{"formula": "α-cristobalite SiO2(101) with single silanols (one OH per surface Si) at 4.9 per nm²", "case": "reaction O-H* + SiMe3(OMe) + MeNH2 → O-SiMe3* + MeOH + MeNH2 (first ligand exchange), periodic surface cell, 1.63 nm²", "xc": "RPBE//r2SCAN+rVV10", "remark": "not checked against measurements", "energy of co-adsorbing both molecules ahead of reaction (negative when bound) [eV]": -0.33, "reaction energy from separated reactants to separated products [eV]": -0.05, "reaction energy for the lowest-energy site found, between separated reactants and separated products [eV]": -0.09, "E_rxn with the gaseous product still adsorbed, relative to the separated reactants [eV]": -0.17, "energy cost of releasing both volatile products from the surface into the gas phase [eV]": 0.12}